{"formula": "Ti7Co16Ge8Bi", "sg": "Fm-3m", "xc": "DFT-r2SCAN", "net magnetic moment [μB per atom]": 0.53}
{"formula": "monoclinic Cu2HgSnSe3S", "sg": "Cm", "xc": "DFT-HSE06", "calculated band gap [eV]": 0.41}
{"formula": "orthorhombic RuSi2 (ruthenium silicide)", "sg": "Cmce", "xc": "DFT-HSE06", "calculated band gap [eV]": 1.12}
{"formula": "triclinic Ba18Sr35PbO54 (barium strontium lead oxide)", "sg": "P1", "xc": "DFT-HSE06", "calculated band gap [eV]": 3.33}
{"formula": "tetragonal Ru-In compound RuIn2", "sg": "P4/mmm", "xc": "DFT-r2SCAN", "density [g/cm³]": 8.69, "energy above competing phases [meV/atom]": 48, "cohesive energy [eV/atom]": 3.87, "states at Fermi level [per eV per atom]": 0.42}
{"formula": "rhombohedral Ta4C3 (tantalum carbide)", "sg": "R3m", "xc": "DFT-r2SCAN", "net magnetic moment [μB per atom]": 0.00}
{"formula": "KNbO3", "sg": "Amm2", "xc": "DFT-HSE06", "calculated band gap [eV]": 3.34}
{"formula": "orthorhombic Sc2CuSe (scandium copper selenide)", "sg": "Cmcm", "xc": "DFT-r2SCAN", "shear modulus [GPa]": 47, "Young's modulus [GPa]": 119}
{"formula": "tetragonal Li8BiMg48Sc7O64", "sg": "I4/mmm", "xc": "a learned potential, harmonic, on a structure that the potential relaxed and DFT didn't", "lowest optical phonon at Γ (negative if imaginary) by a learned potential [cm⁻¹]": 107, "highest phonon at Γ without the LO shift by a learned potential [cm⁻¹]": 768, "most imaginary phonon (negative, or 0 if there is none) by a learned potential [cm⁻¹]": 0, "top of the phonon spectrum by a learned potential [cm⁻¹]": 787, "mean phonon frequency by a learned potential [cm⁻¹]": 394, "ratio of the lowest phonon gap's upper edge to its lower (1 if there is no gap) by a learned potential": 1.01}
{"formula": "monoclinic Ba-Pd compound Ba5Pd3", "sg": "C2/m", "case": "(13-1) slab", "xc": "DFT-r2SCAN", "work function [eV]": 2.24}
{"formula": "cubic Ti-Mo-Re compound TiMoRe2", "sg": "Fm-3m", "xc": "r²SCAN+rVV10", "volume [Å³ per atom]": 14.9}
{"formula": "tetragonal Hf-Mo-Tl compound Hf2MoTl", "sg": "P4/mmm", "case": "(001) slab", "xc": "DFT-r2SCAN", "remark": "on the Hf side of (001), N next to Hf, H to Hf and Mo", "energy of NH3's fragments side by side in r2SCAN [eV]": -2.39}
{"formula": "hexagonal ordered Rb0.75Na0.25", "sg": "P6_3/mmc", "xc": "r²SCAN+rVV10", "formation energy [eV per atom]": 0.02}
{"formula": "B1 HfC", "case": "(100) slab", "expt.": "work function 3.26 eV (single crystal, (100) face, cold field emission tip, from FN slope and energy distribution, field emission FN plot)", "xc": "r²SCAN+rVV10", "work function [eV]": 4.23}
{"formula": "Ti3SnO8", "sg": "Immm", "case": "Fe on Sn's site", "xc": "r²SCAN, against HSE06's band edges", "defect's donor level, below the conduction-band bottom [eV]": 2.34, "defect's acceptor level, above the valence-band top [eV]": 1.19, "defect's deepest level, from the nearer band edge [eV]": 1.19}
{"formula": "tetragonal Ta-Ir compound Ta8Ir", "sg": "I4/mmm", "case": "(301) slab", "xc": "DFT-r2SCAN", "surface energy [J/m²]": 2.68}
{"formula": "hexagonal La-Zn-Pb compound LaZnPb", "sg": "P6_3/mmc", "case": "(10-14) slab", "xc": "DFT-r2SCAN", "surface energy [J/m²]": 0.86}
{"formula": "tetragonal BaCr2As2 (barium chromium arsenide)", "sg": "I4/mmm", "xc": "DFT-r2SCAN", "elongation of the equilibrium shape": 1, "flatness of the equilibrium shape": 1.41, "mean surface energy of the equilibrium shape [J/m²]": 0.78, "formation energy of a 5 nm particle [eV per atom]": -0.597, "sphericity of the equilibrium shape": 0.90, "share of the equilibrium shape on {001} [%]": 8.9}
{"formula": "cubic Ba", "sg": "Im-3m", "expt.": "density 3.62 g/cm³ (cubic), cohesive energy 1.82 eV per atom (heat of sublimation)", "xc": "r²SCAN+rVV10", "density [g/cm³]": 3.63, "cohesive energy [eV/atom]": 2.23, "states at Fermi level [per eV per atom]": 1.137}
{"formula": "Sr4FePtO8", "sg": "Cmmm", "xc": "DFT-r2SCAN", "net magnetic moment [μB per atom]": 0.00}
{"formula": "MoP2", "sg": "Cmc21", "case": "(061) surface", "xc": "DFT-r2SCAN", "surface energy [J/m²]": 1.73}
{"formula": "tetragonal Zr3Ge2 (zirconium germanide)", "sg": "P4/mbm", "case": "(211) slab", "xc": "r²SCAN+rVV10", "work function [eV]": 3.80}
{"formula": "hexagonal ErZnGe (erbium zinc germanide)", "sg": "P6_3/mmc", "xc": "DFT-r2SCAN", "formation energy [eV per atom]": -0.75}
{"formula": "cubic La4Ge3 (lanthanum germanide)", "sg": "I-43d", "case": "spin-unpolarized", "xc": "DFT-r2SCAN", "volume [Å³ per atom]": 29.7}
{"formula": "rock-salt CdS", "expt.": "CdS (greenockite, hexagonal, P63mc): density 4.82 g/cm³; CdS (phase not stated): cohesive energy 128 kcal/mol, or 2.78 eV per atom (atomization energy per formula unit)", "xc": "DFT-r2SCAN", "density [g/cm³]": 5.92, "energy above competing phases [meV/atom]": 84, "cohesive energy [eV/atom]": 2.73}
{"formula": "monoclinic Ca-Pu-Ru compound Ca2PuRu2", "sg": "C2/c", "xc": "DFT-r2SCAN", "net magnetic moment [μB per atom]": 0.77}
{"formula": "trigonal Cs3Sb2Br9", "sg": "P-3m1", "xc": "DFT-r2SCAN", "shear modulus [GPa]": 7, "Young's modulus [GPa]": 17}
{"formula": "monoclinic TlIn5S7 (thallium indium sulfide)", "sg": "P2_1/m", "xc": "DFT-r2SCAN", "net magnetic moment [μB per atom]": 0.00}
{"formula": "CoAl31Bi16Sb16", "sg": "C2", "xc": "r²SCAN+rVV10", "bulk modulus [GPa]": 52}
{"formula": "ScCoSi", "sg": "Pnma", "xc": "DFT-r2SCAN", "volume [Å³ per atom]": 14.5}
{"formula": "cubic Mn-Pd compound MnPd7", "sg": "Fm-3m", "case": "(111) slab", "xc": "DFT-r2SCAN", "adsorption energy of H by r2SCAN [eV]": -0.68, "adsorption energy of O by r2SCAN [eV]": 0.72, "adsorption energy of H less that of O by r2SCAN [eV]": -1.40}
{"formula": "rhombohedral CaTiMo(PO4)3", "sg": "R3c", "case": "(11-20) slab", "xc": "r²SCAN+U", "remark": "perhaps lowered by a distortion", "surface energy [J/m²]": 1.18}